The 193Ir Mössbauer resonance in Fe₂RuIr₆ (space group P1̄) was studied in r2SCAN meta-GGA, where its mean isomer shift δ with respect to metallic iridium equals 0.46 mm/s.

Within r2SCAN meta-GGA, the 193Ir Mössbauer resonance in Ti₂Ir₂GaAl (space group P6̄m2) is found to have a mean isomer shift δ with respect to metallic iridium of 0.78 mm/s.